[PBEsol] CuAlSTe (Cc), +2% biaxial strain in the (001) plane (remark: doubtful): static dielectric constant ε0 = 10.9
[PBEsol] CdZn3S3Se (R3m): static dielectric constant ε0 = 9.7
[r2SCAN+D3(BJ)-ATM] SrLi2Br4 (C2/m): static dielectric constant ε0 = 5.7
[LDA] Cs3Li3P2 (R-3m): static dielectric constant ε0 = 15.9
[r2SCAN] Rb2SeCl4I2 (I4/m): static dielectric constant ε0 = 8.6
[PBEsol] ScRbSe2 (P-3m1): static dielectric constant ε0 = 15.5
[PBEsol] Rb3KSeSO6 (P3m1): static dielectric constant ε0 = 7.5
[PBEsol] In2ScLuN4 (R-3m): static dielectric constant ε0 = 41.9
[PBEsol] Cd2MgBeTe4 (P-42m), (001) plane strained biaxially by +1.6%: static dielectric constant ε0 = 10.4
[PBEsol] HfSi3C4 (P-4m2) (remark: doubtful): static dielectric constant ε0 = 14.1
[r2SCAN] YScF6 (Fm-3m): static dielectric constant ε0 = 6.5
[r2SCAN] Mg2BaP2O8 (P-3): static dielectric constant ε0 = 8.0